Simulation summary

In-Zn-O in the amorphous phase (In:Zn at. ratio 2:1), In atom (with a share of the trapped electrons; neighbours O at 2.11, 2.22, 2.35 and 2.47 Å; nearest metal In at 2.85 Å; 1.99 Å from the defect) at an O vacancy holding one H (charge -1; as H on metal; the missing O was bonded to 3 In; nearest metals In at 1.9 Å, In at 2.0 Å, In at 2.7 Å, Zn at 3.0 Å and Zn at 3.1 Å) by HSE06 on r2SCAN geometries (remark: such values missed their lab check, which had only other elements; a learned potential made the glass; it may ionize in a larger cell; metals trap two of the electrons, and in HSE06 such forms are almost never as stable as charge +1) => QCC C_Q for In-115 -294 MHz, electric field gradient asymmetry parameter 0.81